Calculated properties

* RbTlCeCl6 [P-31c]: r²SCAN+rVV10 dNN(Ce–Cl) 2.63 Å, dNN(Tl–Cl) 3.16 Å, dNN(Rb–Cl) 3.28 Å
* Sr2AgCuS2F2 [P-4m2]: r2SCAN meta-GGA dNN(Sr–F) 2.47 Å, dNN(Ag–S) 2.56 Å, dNN(Cu–S) 2.56 Å
* Mg2Sb [No. 129]: r2SCAN meta-GGA dNN(Mg–Sb) 2.91 Å
* LaMg9Rh3 [C2/m]: r2SCAN meta-GGA dNN(Mg–Rh) 2.69 Å, dNN(La–Mg) 3.25 Å
* SrCa3Ni [No. 31]: r²SCAN+rVV10 dNN(Ca–Ni) 2.71 Å, dNN(Sr–Ni) 2.89 Å
* Mg14CrCu [Amm2]: r2SCAN meta-GGA dNN(Mg–Cu) 2.92 Å, dNN(Mg–Cr) 2.94 Å, first-neighbor distance r(Mg–Mg) 3.01 Å
* Pt2NiAl [No. 123]: r2SCAN meta-GGA dNN(Pt–Al) 2.64 Å, dNN(Pt–Ni) 2.64 Å
* YbNi4B [No. 191]: r2SCAN meta-GGA dNN(Ni–B) 2.01 Å, first-neighbor distance r(Ni–Ni) 2.45 Å, dNN(Yb–Ni) 2.85 Å
* CaLaGa [Cmcm]: r2SCAN meta-GGA first-neighbor distance r(Ga–Ga) 2.63 Å, dNN(Ca–Ga) 3.21 Å, dNN(La–Ga) 3.23 Å
* CrB-type HfAl: r2SCAN meta-GGA first-neighbor distance r(Al–Al) 2.62 Å, dNN(Hf–Al) 2.86 Å
* CePt2Al2 [No. 129]: r2SCAN meta-GGA dNN(Pt–Al) 2.48 Å, dNN(Ce–Pt) 3.26 Å
* Ta6NiRu [No. 200]: r2SCAN meta-GGA first-neighbor distance r(Ta–Ta) 2.55 Å, dNN(Ta–Ni) 2.85 Å, dNN(Ta–Ru) 2.85 Å
* Ce2Ga2IBr [No. 156]: r²SCAN+rVV10 first-neighbor distance r(Ga–Ga) 2.54 Å, dNN(Ce–Br) 3.05 Å, dNN(Ce–Ga) 3.05 Å, dNN(Ce–I) 3.24 Å
* Cs8Ir3O8 [No. 12]: r²SCAN+rVV10 dNN(Ir–O) 1.83 Å, dNN(Cs–O) 2.93 Å
* La3RuBi [No. 194]: r²SCAN+rVV10 dNN(La–Ru) 2.77 Å, dNN(La–Bi) 3.64 Å
* Ba2Pd5In3 [Ibam]: r2SCAN meta-GGA dNN(Pd–In) 2.67 Å, dNN(Ba–Pd) 3.36 Å
* YNiAl [No. 62]: r2SCAN meta-GGA dNN(Ni–Al) 2.47 Å, dNN(Y–Ni) 2.77 Å
* Ca2LaAg3 [No. 123]: r2SCAN meta-GGA dNN(Ca–Ag) 3.21 Å, dNN(La–Ag) 3.27 Å
* La4RuAu3 [No. 6]: r2SCAN meta-GGA dNN(La–Ru) 2.40 Å, dNN(La–Au) 3.05 Å, first-neighbor distance r(Au–Au) 3.06 Å
* Mg4GeSe6 [No. 9]: r²SCAN+rVV10 dNN(Ge–Se) 2.31 Å, dNN(Mg–Se) 2.58 Å
* Ti4O3N [Pm-3m]: r2SCAN meta-GGA dNN(Ti–N) 2.13 Å, dNN(Ti–O) 2.13 Å
* VCrMn3 [No. 63]: r2SCAN meta-GGA dNN(Cr–Mn) 2.62 Å, dNN(V–Mn) 2.63 Å
* WMo4Si3 [No. 140]: r2SCAN meta-GGA first-neighbor distance r(Si–Si) 2.47 Å, first-neighbor distance r(W–W) 2.47 Å, dNN(Mo–Si) 2.52 Å
* Sr2CaAg3Bi4 [No. 115]: r²SCAN+rVV10 dNN(Ag–Bi) 2.76 Å, dNN(Ca–Bi) 3.06 Å, dNN(Sr–Ag) 3.65 Å